{"compound": "an O vacancy with added Cl near the interface of orthorhombic Hf0.5Zr0.5O2(100) on amorphous Al2O3", "system": "0.0 Å into the amorphous Al2O3 from interface 1", "method": "HISS", "remark": "one site in one model; a lower structure may be missing; not checked against measurements", "energy of the passivation reaction with Cl2 molecules (negative if exothermic), Fermi energy at mid-gap of o-phase Hf0.5Zr0.5O2 [eV]": -0.10, "passivation reaction energy (negative if exothermic) from HCl, releasing 1/2 H2 (Fermi level at mid-gap of orthorhombic Hf0.5Zr0.5O2) [eV]": 0.92}
{"compound": "Cl-decorated regular C-C bond near the interface of SiO2 on polar 4H-SiC faces, model 4", "system": "depth 1.1 Å in the 4H-SiC, SiO2 on Si-face (0001), interface 1", "method": "HSE06", "remark": "one site in one model; the passivant doesn't stay bonded at the defect; its depth differs with its charge; not checked against measurements", "passivation energy E_pass vs. Cl2 molecules at E_F = E_v + E_g/2 of 4H-SiC (exothermic if negative) [eV]": 1.12, "passivation energy using HCl, liberating 1/2 H2, negative when exothermic, with E_F at gap centre of 4H-SiC [eV]": 2.10}